trisilylamine adsorbed on β-Si3N4(0001) with 6.0 OH and 6.0 NH per nm², coverage 0.67 per nm², intact
functional: HSE06-D3//r2SCAN+rVV10
remark: not checked against measurements; the surface is metastable, as it has a lower form
E_ads (negative for stable adsorption): -0.69 eV